First-principles data

orthorhombic BaLu2O4 (space group Cmcm) was studied in HSE12s, where its theoretical smallest direct gap equals 4.716 eV.

rhombohedral Ba4N2HBr (space group R-3m) was studied in DFT (r2SCAN), where its hole mass (harmonic mean over directions) equals 1.467 m_e.

Within r2SCAN+rVV10, trigonal Zr3SeTe5 (space group P3m1) (+1.6% biaxial strain in the (0001) plane, other dimensions held) is found to have a density of states within about 0.2 eV of the Fermi level of 0.177 states/eV per atom.

monoclinic ScZr2N3 (space group C2/m) was studied in DFT (PBEsol), where its density of states within about 0.4 eV of the Fermi level equals 0.273 states/eV per atom.

Within DFT (PBEsol), rhombohedral MgScCo3Ni (space group R3m) is found to have a net moment of 0.54 μB/atom.

Within PBEsol+D3(BJ)-ATM, hexagonal NaAlAsH (space group P6_3mc) is found to have a bulk modulus of 41 GPa.

Within HISS, CsCl-type InLa (space group Pm-3m) is found to have a theoretical band gap of 0.00 eV.

Within hybrid DFT (HSE06), tetragonal Nb4TaMo3 (space group P4/mmm) is found to have a theoretical band gap of 0.00 eV.